Calculated properties

the aqueous reaction H2O2 + Sn(OH)3(OSi(OH)3) → Sn(OH)3(OOH) + Si(OH)4, undissociated molecules at 1 mol/L in pure water, no explicit solvent by r²SCAN-D4/SMD//B3LYP-D4 (remark: checked against only a few measurements) -> Gibbs free energy of reaction at 25 °C 9.0 kJ/mol
reaction SiF(NH₂)₂(NHSiH₃) + H₂SO₄ → SiH₃(NH₂) + SiF(NH₂)₂(OS(O)₂(OH)) in water, undissociated molecules at 1 mol/L in pure water, no explicit solvent by ωB97M-V/SMD//B3LYP-D4 (remark: checked against only a few measurements) -> Gibbs free energy of reaction at 25 °C -80.0 kJ/mol, electronic energy of reaction -85.4 kJ/mol
the aqueous reaction H2O + H16OSi10 (SMILES O[SiH]1[SiH]2[SiH2][SiH]3[SiH2][SiH]([SiH2]2)[SiH2][SiH]1[SiH2]3) → H16O2Si10 (SMILES O[Si]1(O)[SiH]2[SiH2][SiH]3[SiH2][SiH]([SiH2]2)[SiH2][SiH]1[SiH2]3) + H2, undissociated molecules at 1 mol/L in pure water, no explicit solvent by r²SCAN-D4/SMD//B3LYP-D4 (remark: checked against only a few measurements) -> Gibbs free energy of reaction at 25 °C -79.0 kJ/mol
aq. reaction producing Si(OH)₂(CH₃)(SiH₃) + H₂O from SiH(OH)(CH₃)(SiH₃) + H₂O₂, undissociated molecules at 1 mol/L in pure water, no explicit solvent by ωB97M-V/SMD//B3LYP-D4 (remark: checked against only a few measurements) -> Gibbs free energy of reaction at 25 °C -441.6 kJ/mol, electronic energy of reaction -459.6 kJ/mol
the aqueous reaction HF + SiH2(OH)(SbH2) → SiH2F(OH) + SbH3, undissociated molecules at 1 mol/L in pure water, no explicit solvent by ωB97M-V/C-PCM//B3LYP-D4 (remark: checked against only a few measurements) -> Gibbs free energy of reaction at 25 °C -121.6 kJ/mol
reaction between H₂O and In(OH)₂(OInF₂(H₂O))(H₂O) in water yielding InF₂(OH)(H₂O) and In(OH)₃(H₂O), undissociated molecules at 1 mol/L in pure water, no explicit solvent by PBE0-D3(BJ)/SMD//B3LYP-D4 (remark: checked against only a few measurements) -> Gibbs free energy of reaction at 25 °C 45.1 kJ/mol
aq. reaction producing NH₃ + SiF(OH)₂(NH₂) from HF + Si(OH)₂(NH₂)₂, undissociated molecules at 1 mol/L in pure water, no explicit solvent by ωB97M-V/SMD//B3LYP-D4 (remark: checked against only a few measurements; the continuum hydrates HF too weakly) -> Gibbs free energy of reaction at 25 °C -86.0 kJ/mol, electronic energy of reaction -83.3 kJ/mol
aqueous reaction H3PO4 + Si(OH)2(NHSiH3)(OP(O)(OH)2) → SiH3(NH2) + Si(OH)2(OP(O)(OH)2)2, undissociated molecules at 1 mol/L in pure water, no explicit solvent by PBE0-D3(BJ)/SMD//B3LYP-D4 (remark: checked against only a few measurements) -> Gibbs free energy of reaction at 25 °C -44.7 kJ/mol
aqueous reaction that forms 2 mol of Ti(OH)₄ from 1 mol each of H₂O and Ti(OH)₃(OTi(OH)₃), undissociated molecules at 1 mol/L in pure water, no explicit solvent by ωB97M-V/C-PCM//B3LYP-D4 (remark: checked against only a few measurements) -> Gibbs free energy of reaction at 25 °C 9.7 kJ/mol
aqueous reaction HF + H8O13Si8 (SMILES O[Si]12O[SiH]3O[SiH]4O[SiH]5O[SiH](O3)O[SiH](O[SiH](O5)O[SiH](O4)O1)O2) → H7FO12Si8 (SMILES F[Si]12O[SiH]3O[SiH]4O[SiH]5O[SiH](O3)O[SiH](O[SiH](O5)O[SiH](O4)O1)O2) + H2O, undissociated molecules at 1 mol/L in pure water, no explicit solvent by LC-ωPBE-D3(BJ)/SMD//B3LYP-D4 (remark: checked against only a few measurements; the continuum hydrates HF too weakly) -> Gibbs free energy of reaction at 25 °C -26.3 kJ/mol
reaction SiH(NH₂)₂(NHSiH₃) + H₃PO₄ → SiH₃(NH₂) + P(O)(OH)₂(OSiH(NH₂)₂) in water, undissociated molecules at 1 mol/L in pure water, no explicit solvent by DLPNO-CCSD(T)/CBS//B3LYP-D4 plus ωB97M-V/SMD solvation (remark: checked against only a few measurements) -> Gibbs free energy of reaction at 25 °C -58.7 kJ/mol
the aqueous reaction HF + SiH3(GeH3) → SiH2F(GeH3) + H2, undissociated molecules at 1 mol/L in pure water, no explicit solvent by ωB97M-V/C-PCM//B3LYP-D4 (remark: checked against only a few measurements) -> Gibbs free energy of reaction at 25 °C -85.2 kJ/mol